{"formula": "La2Pd9Sb3", "sg": "Cmcm", "xc": "r²SCAN", "average La Bader charge [e]": 1.63, "average Pd Bader charge [e]": -0.44, "average Sb Bader charge [e]": 0.23}
{"formula": "ScCo4Sb2", "sg": "P4_2/mnm", "xc": "r²SCAN", "first-neighbor distance r(Co–Co) [Å]": 2.38, "closest Co–Sb contact distance [Å]": 2.54, "closest Sc–Sb contact distance [Å]": 2.98}